r2SCAN predicts that monoclinic Ba2Ga4Al (space group P2_1/m, No. 11) has a distance between nearest gallium atoms of 2.58 angstrom, a shortest Ga–Al distance of 2.67 angstrom and a shortest Ba–Ga distance of 3.27 angstrom.
r2SCAN gives Tl2Sr(SeO4)2 (space group R-3m) an EFG Vzz (Se) of 0.095 ×10²¹ V/m² and a quadrupole asymmetry parameter for selenium of 0.00.
r2SCAN predicts that Ni9SbAs2 (space group P4/mmm) has a cell volume per atom of 12 Å³ per atom.
r2SCAN predicts that tetragonal Rb2TlZrOF5 (space group I4mm, No. 107) has an EFG Vzz (Rb) of 2.26 ×10²¹ V/m², a quadrupole asymmetry parameter for rubidium of 0.26, a Rb quadrupolar coupling magnitude of 7.28 MHz, a maximum rubidium nuclear quadrupole resonance (NQR) frequency of 3.68 MHz, an EFG Vzz (Tl) of -18.4 ×10²¹ V/m² and a quadrupole asymmetry parameter for thallium of 0.00.
HSE06 gives trigonal CdNpI6 (space group P-31m, No. 162) a computed minimum direct band gap of 1.97 eV.
r2SCAN predicts that the 121Sb Mössbauer spectrum of Zr4GeSb7 (space group Pm) has an average isomer shift relative to InSb of 0.13 mm/s.
r2SCAN gives Pd2Pt3Zn3 (space group Immm) a real part ε1 of the complex permittivity for 633 nm light of -7.5 and an ε2 at 633 nm of 27.
r2SCAN+rVV10 predicts that tetragonal Ag4SnTe5 (space group I4/m, No. 87) has a free-carrier plasma energy without interband screening of 4.56 eV, a lowest principal unscreened plasma frequency of 4.28 eV, a lowest plasmon frequency of 14.68 eV, a negative of the ratio of the real to the imaginary part of the permittivity at 633 nm of 0.35, a solar absorptivity of the opaque material of 40 % and a daylight transmittance of a 10 nm film of 43 %.
r2SCAN+rVV10 predicts that monoclinic SrBrCl (space group P2_1/m, No. 11) has a shortest Sr–Cl distance of 2.89 angstrom and a shortest Sr–Br distance of 3.12 angstrom.
r2SCAN+U predicts that monoclinic Fe2F5·2H2O (space group C2/c, No. 15) has an electron DOS mass mde of 31 m_0, a CB effective density of states at 300 K of 4.3e+21 per cm³, an energy of the next same-spin conduction band above the lowest conduction band of 0.02 eV, an effective mass (holes) of 42 m_0, a m*_DOS,h of 22 m_0 and an effective DOS Nv (T = 300 K) of 2.7e+21 per cm³.
r2SCAN+rVV10 gives orthorhombic CuScGeTe3 (space group Cmcm, No. 63) a cell volume per atom of 26 Å³ per atom.
r2SCAN predicts that hexagonal ZrRhGe (space group P-62m, No. 189) has an unscreened plasma frequency of 2.73 eV, a square root of the mean-square Fermi velocity of 5.64 ×10⁵ m/s, a resistivity–mean free path product (ρλ) of 37.6 ×10⁻¹⁶ Ω m², an ωp,min of 0.91 eV, a maximum plasma frequency of 4.55 eV and a resistivity–mean free path product along the best axis of 13.7 ×10⁻¹⁶ Ω m².